First-principles data

Calculations on ordered Hf0.2Ti0.8S2 (space group P-3m1) (+1.5% biaxial strain parallel to (0001)) with rev-vdW-DF2 yield a strain energy of 4.196 meV atom⁻¹ and an average in-plane stress (σxx + σyy)/2 (tensile > 0) of 2.366 GPa. With LAK, we obtain for beta-Cr2N (external pressure of 12 GPa) an average DOS within approximately ±0.2 eV of the Fermi level of 0.973 states/eV per atom. Calculations on EuCo4P3 (space group P4/mmm) with MACE-MPA-0 (machine-learned potential) yield an enthalpy of formation of -0.78 eV/atom. Calculations on Pb6CdSe7 (space group I4/mmm) with DFT-PBEsol yield a hole eff. mass (directional harmonic avg.) of 0.149 mₑ.